[transition-state theory on ωB97M-V//PBE0-D3(BJ)] gas-phase reaction MoI4 + NH3 → MoI3(NH2) + HI (remark: not checked against measurements; the barrier from the reactants' complex may be much higher): log10 of the effective first-order rate constant in s⁻¹ for 100 Pa of coreactant at 200 °C = -4.9, log10 of the effective first-order rate constant in s⁻¹ for 100 Pa of coreactant at 300 °C = -3.4, log10 of the effective first-order rate constant in s⁻¹ for 100 Pa of coreactant at 400 °C = -2.4
[transition-state theory on ωB97M(2)//PBE0-D3(BJ)] the gas-phase reaction P(OiPr)3 + H2O → P(OH)(OiPr)2 + iPrOH (remark: not checked against measurements; the barrier from the reactants' complex may be much higher): log10 of the effective first-order rate constant in s⁻¹ for 100 Pa of coreactant at 200 °C = -16.9, log10 of the effective first-order rate constant in s⁻¹ for 100 Pa of coreactant at 300 °C = -13.7, log10 of the effective first-order rate constant in s⁻¹ for 100 Pa of coreactant at 400 °C = -11.4
[transition-state theory on r2SCAN-D4//PBE0-D3(BJ)] gas-phase reaction Ge(hfac)2 + H2O → Ge(OH)(hfac) + Hhfac, hfac: hexafluoroacetylacetonato (remark: not checked against measurements; the saddle lies below the separated products; the reactants first form a complex; the barrier from the reactants' complex may be much higher): log10 of the effective first-order rate constant in s⁻¹ for 100 Pa of coreactant at 200 °C = 3.6, log10 of the effective first-order rate constant in s⁻¹ for 100 Pa of coreactant at 300 °C = 3.3, log10 of the effective first-order rate constant in s⁻¹ for 100 Pa of coreactant at 400 °C = 3.1
[transition-state theory on CCSD(T)//PBE0-D3(BJ)] gas-phase reaction AsF3 + H2O → AsF2(OH) + HF (remark: not checked against measurements; the barrier from the reactants' complex may be much higher): log10 of the effective first-order rate constant in s⁻¹ for 100 Pa of coreactant at 200 °C = -6.6, log10 of the effective first-order rate constant in s⁻¹ for 100 Pa of coreactant at 300 °C = -4.9, log10 of the effective first-order rate constant in s⁻¹ for 100 Pa of coreactant at 400 °C = -3.8
[transition-state theory on ωB97M-V//PBE0-D3(BJ)] gas-phase reaction Ru(dmap)3 + H2O → Ru(OH)(dmap)2 + Hdmap, dmap: 1-dimethylamino-2-propoxo (remark: not checked against measurements; the saddle lies below the separated products; the reactants first form a complex; the barrier from the reactants' complex may be much higher): log10 of the effective first-order rate constant in s⁻¹ for 100 Pa of coreactant at 200 °C = 3.9, log10 of the effective first-order rate constant in s⁻¹ for 100 Pa of coreactant at 300 °C = 3.6, log10 of the effective first-order rate constant in s⁻¹ for 100 Pa of coreactant at 400 °C = 3.4
[transition-state theory on ωB97M(2)//PBE0-D3(BJ)] gas-phase reaction GeEt4 + NH3 → GeEt3(NH2) + C2H6 (remark: not checked against measurements; the barrier from the reactants' complex may be much higher): log10 of the effective first-order rate constant in s⁻¹ for 100 Pa of coreactant at 200 °C = -23.7, log10 of the effective first-order rate constant in s⁻¹ for 100 Pa of coreactant at 300 °C = -19.0, log10 of the effective first-order rate constant in s⁻¹ for 100 Pa of coreactant at 400 °C = -15.7
[transition-state theory on CCSD(T)//PBE0-D3(BJ)] the gas-phase reaction FeCp2 + H2O → FeCp(OH) + CpH (remark: not checked against measurements; a large T1 diagnostic; the products need a change of spin; the barrier from the reactants' complex may be much higher): log10 of the effective first-order rate constant in s⁻¹ for 100 Pa of coreactant at 200 °C = -23.9, log10 of the effective first-order rate constant in s⁻¹ for 100 Pa of coreactant at 300 °C = -19.0, log10 of the effective first-order rate constant in s⁻¹ for 100 Pa of coreactant at 400 °C = -15.5
[transition-state theory on r2SCAN-D4//PBE0-D3(BJ)] gas-phase reaction Ge(OtBu)4 + H2O → Ge(OH)(OtBu)3 + tBuOH (remark: not checked against measurements; the barrier from the reactants' complex may be much higher): log10 of the effective first-order rate constant in s⁻¹ for 100 Pa of coreactant at 200 °C = -5.7, log10 of the effective first-order rate constant in s⁻¹ for 100 Pa of coreactant at 300 °C = -4.3, log10 of the effective first-order rate constant in s⁻¹ for 100 Pa of coreactant at 400 °C = -3.3